{"compound": "tetragonal SrLaFe4Si4", "space_group": "P4/mmm", "system": "double counting: fixed, bands: pbesol, kelvin: 600", "method": "PBEsol+DMFT at 600 K with a fixed double counting, paramagnetic", "energy gap from paramagnetic DMFT [eV]": 0.0, "correlation-induced mass enhancement calculated with DMFT": 1.90, "Sommerfeld constant per formula unit calculated within DMFT [mJ/(mol K²)]": 59.8, "maximum single-axis long-lived local moment of the paramagnetic phase from DMFT [μB]": 0.81, "largest instantaneous local magnetic moment along one axis from DMFT [μB]": 1.93}
{"compound": "ThCr2GeC", "space_group": "Cmcm", "system": "double counting: fixed, bands: r2scan, kelvin: 600", "method": "r2SCAN+DMFT at 600 K with a fixed double counting, paramagnetic", "energy gap from paramagnetic DMFT [eV]": 0.0, "correlation-induced mass enhancement calculated with DMFT": 1.39, "Sommerfeld constant per formula unit calculated within DMFT [mJ/(mol K²)]": 11.5, "maximum single-axis long-lived local moment of the paramagnetic phase from DMFT [μB]": 0.41, "largest instantaneous local magnetic moment along one axis from DMFT [μB]": 2.01}
{"compound": "Ba3Ti2VN6", "space_group": "P4/nmm", "system": "double counting: fixed, bands: pbesol, kelvin: 600", "method": "PBEsol+DMFT at 600 K with a fixed double counting, paramagnetic", "energy gap from paramagnetic DMFT [eV]": 0.0, "correlation-induced mass enhancement calculated with DMFT": 3.85, "Sommerfeld constant per formula unit calculated within DMFT [mJ/(mol K²)]": 38.4, "maximum single-axis long-lived local moment of the paramagnetic phase from DMFT [μB]": 0.90, "largest instantaneous local magnetic moment along one axis from DMFT [μB]": 1.73}
{"compound": "Ti18TaFeC20", "space_group": "I4/m", "system": "double counting: fixed, bands: pbesol, kelvin: 600", "method": "PBEsol+DMFT at 600 K with a fixed double counting, paramagnetic", "energy gap from paramagnetic DMFT [eV]": 0.0, "correlation-induced mass enhancement calculated with DMFT": 1.40, "Sommerfeld constant per formula unit calculated within DMFT [mJ/(mol K²)]": 31.1, "maximum single-axis long-lived local moment of the paramagnetic phase from DMFT [μB]": 0.85, "largest instantaneous local magnetic moment along one axis from DMFT [μB]": 1.86}
{"compound": "tetragonal CuCo2O4", "space_group": "I41/amd", "system": "double counting: following, kelvin: 600", "experiment": "CuCo2O4 (spinel, Fd-3m): optical gap 1.38 eV (powder, direct transition, 32 nm crystallites, diffuse reflectance)", "method": "r2SCAN+DMFT at 600 K, paramagnetic", "energy gap from paramagnetic DMFT [eV]": 2.2, "maximum single-axis long-lived local moment of the paramagnetic phase from DMFT [μB]": 0.90, "largest instantaneous local magnetic moment along one axis from DMFT [μB]": 0.97}
{"compound": "tetragonal Sr9LaNi5O20", "space_group": "I4", "system": "double counting: following, kelvin: 600", "method": "r2SCAN+DMFT at 600 K, paramagnetic", "energy gap from paramagnetic DMFT [eV]": 0.0, "correlation-induced mass enhancement calculated with DMFT": 1.39, "Sommerfeld constant per formula unit calculated within DMFT [mJ/(mol K²)]": 12.1, "maximum single-axis long-lived local moment of the paramagnetic phase from DMFT [μB]": 0.15, "largest instantaneous local magnetic moment along one axis from DMFT [μB]": 1.19}
{"compound": "Co3Pd2Cu4H5", "space_group": "I4/mmm", "system": "double counting: fixed, bands: r2scan, kelvin: 600", "method": "r2SCAN+DMFT at 600 K with a fixed double counting, paramagnetic", "energy gap from paramagnetic DMFT [eV]": 0.0, "maximum single-axis long-lived local moment of the paramagnetic phase from DMFT [μB]": 1.45, "largest instantaneous local magnetic moment along one axis from DMFT [μB]": 1.73}
{"compound": "hexagonal NbFe2", "space_group": "P63/mmc", "system": "double counting: fixed, bands: r2scan, kelvin: 600", "method": "r2SCAN+DMFT at 600 K with a fixed double counting, paramagnetic", "energy gap from paramagnetic DMFT [eV]": 0.0, "maximum single-axis long-lived local moment of the paramagnetic phase from DMFT [μB]": 0.69, "largest instantaneous local magnetic moment along one axis from DMFT [μB]": 1.94}
{"compound": "rhombohedral Hf2Nb2Fe7Rh", "space_group": "R3m", "system": "u: 6.3, double counting: fixed, bands: r2scan, kelvin: 600", "method": "r2SCAN+DMFT at 600 K with U = 6.3 eV and a fixed double counting, paramagnetic", "energy gap from paramagnetic DMFT [eV]": 0.0, "maximum single-axis long-lived local moment of the paramagnetic phase from DMFT [μB]": 0.83, "largest instantaneous local magnetic moment along one axis from DMFT [μB]": 1.99}
{"compound": "cubic NbV4Ga3", "space_group": "Im-3m", "system": "double counting: fixed, bands: pbesol, kelvin: 600", "method": "PBEsol+DMFT at 600 K with a fixed double counting, paramagnetic", "energy gap from paramagnetic DMFT [eV]": 0.0, "correlation-induced mass enhancement calculated with DMFT": 1.73, "Sommerfeld constant per formula unit calculated within DMFT [mJ/(mol K²)]": 50.8, "maximum single-axis long-lived local moment of the paramagnetic phase from DMFT [μB]": 0.83, "largest instantaneous local magnetic moment along one axis from DMFT [μB]": 2.11}
{"compound": "orthorhombic Sr3Fe2CoZn3As6", "space_group": "Pmmn", "system": "double counting: fixed, bands: r2scan, kelvin: 600", "method": "r2SCAN+DMFT at 600 K with a fixed double counting, paramagnetic", "energy gap from paramagnetic DMFT [eV]": 0.0, "maximum single-axis long-lived local moment of the paramagnetic phase from DMFT [μB]": 0.82, "largest instantaneous local magnetic moment along one axis from DMFT [μB]": 2.08}
{"compound": "SrCaFe3RuSi4", "space_group": "P4/nmm", "system": "double counting: fixed, bands: r2scan, kelvin: 600", "method": "r2SCAN+DMFT at 600 K with a fixed double counting, paramagnetic", "energy gap from paramagnetic DMFT [eV]": 0.0, "maximum single-axis long-lived local moment of the paramagnetic phase from DMFT [μB]": 0.86, "largest instantaneous local magnetic moment along one axis from DMFT [μB]": 1.91}